Computed values

With r2SCAN, we obtain for Si (Fd-3m) with Ti on 3.12% of the Si sites (1.5×10²¹ cm⁻³) (periodic array of neutral dopants, at the undoped r2SCAN lattice) a mean linear eigenstrain of the cell of 0.495 % and a linear lattice strain per unit dopant concentration of 3.19 Å3.

With r2SCAN, we obtain for InGaZnO4 (R3m) with Hf on 4% of the Zn sites (4.9×10²⁰ cm⁻³) (crystal with Ga and Zn in separate layers, periodic array of neutral dopants, at the undoped r2SCAN lattice) (remark: not checked against measurements) a mean linear eigenstrain of the cell of 0.248 %, a (c − c₀)/c₀ expected on cell optimisation of 0.355 %, a linear strain transverse to c on releasing the cell constraint of 0.194 %, a linear lattice strain per unit dopant concentration of 5.05 Å3 and a computed band gap change due to dopant-induced lattice strain alone of -0.031 eV.

Calculations on crystalline GaAlAs$_2$ (P-4m2) with 6.8×10²⁰ cm⁻³ of Be impurities at 6.25% Al-site occupancy (long-range-ordered alloy, regularly spaced neutral dopants, constrained to the pristine r2SCAN cell) with r2SCAN (remark: not checked against measurements) yield a mean linear eigenstrain of the cell of -0.272 %, a (c − c₀)/c₀ expected on cell optimisation of -0.256 %, a linear strain transverse to c on releasing the cell constraint of -0.280 %, a linear lattice strain per unit dopant concentration of -3.98 Å3 and a computed band gap change due to dopant-induced lattice strain alone of 0.026 eV.

Calculations on β-Ga$_2$O$_3$ (space group C2/m) doped with 1.6×10²¹ cm⁻³ V (4.17% substitution on the Ga sublattice) (periodic dopant array (neutral), site among 6 O, lattice not relaxed for doping (undoped r2SCAN), Cs point group at the site) with r2SCAN (remark: not checked against measurements) yield a mean linear eigenstrain of the cell of 0.090 %, an ε$_a$, dopant-induced strain along a with the cell relaxed of 0.046 %, a linear strain along b after variable-cell relaxation of 0.140 %, a strain along a×b on full cell relaxation of 0.084 %, a linear lattice strain per unit dopant concentration of 0.57 Å3 and a computed band gap change due to dopant-induced lattice strain alone of -0.021 eV.

With r²SCAN+rVV10, we obtain for sulfur-doped 2H-MoSe$_2$ (P63/mmc) at a doping level of 3.2×10²⁰ atoms/cm³ (1% Se-site substitution) (layered bulk, ordered array of neutral dopants, undoped r2SCAN+rVV10 cell) (remark: not checked against measurements) a mean linear eigenstrain of the cell of -0.037 %, a (c − c₀)/c₀ expected on cell optimisation of -0.025 %, a linear strain transverse to c on releasing the cell constraint of -0.043 %, a linear lattice strain per unit dopant concentration of -1.15 Å3 and a computed band gap change due to dopant-induced lattice strain alone of -0.001 eV.

Calculations on α-Ga2O3 (R-3c) with Ce on 3.12% of the Ga sites (1.3×10²¹ cm⁻³) (periodic array of neutral dopants, at the undoped r2SCAN lattice) with r2SCAN (remark: not checked against measurements) yield a mean linear eigenstrain of the cell of 0.631 %, a (c − c₀)/c₀ expected on cell optimisation of 0.113 %, a linear strain transverse to c on releasing the cell constraint of 0.890 %, a linear lattice strain per unit dopant concentration of 4.87 Å3 and a computed band gap change due to dopant-induced lattice strain alone of -0.222 eV.

Calculations on InP (F-43m) with Hf on 3.12% of the In sites (6.1×10²⁰ cm⁻³) (periodic array of neutral dopants, at the undoped r2SCAN+rVV10 lattice) with r2SCAN (remark: not checked against measurements) yield a mean linear eigenstrain of the cell of 0.038 %, a linear lattice strain per unit dopant concentration of 0.62 Å3 and a computed band gap change due to dopant-induced lattice strain alone of -0.007 eV.

With r2SCAN, we obtain for Ge_N-doped cubic BN (F-43m) at 3.12% N-site occupancy (2.7×10^21 cm^-3) (neutral dopants in a periodic supercell, lattice constants fixed at the undoped r2SCAN values, 3m site symmetry) (remark: not checked against measurements; another form is close in energy, and other methods may prefer it) a mean linear eigenstrain of the cell of 1.220 %, a linear lattice strain per unit dopant concentration of 4.59 Å3 and a computed band gap change due to dopant-induced lattice strain alone of -0.048 eV.

Calculations on Se-doped InN (P63mc, 2.78% of N sites substituted, 8.9×10²⁰ cm⁻³) (neutral dopants in a periodic supercell, undoped r2SCAN lattice parameters) with r2SCAN (remark: not checked against measurements) yield a mean linear eigenstrain of the cell of 0.657 %, a (c − c₀)/c₀ expected on cell optimisation of 0.793 %, a linear strain transverse to c on releasing the cell constraint of 0.590 % and a linear lattice strain per unit dopant concentration of 7.38 Å3.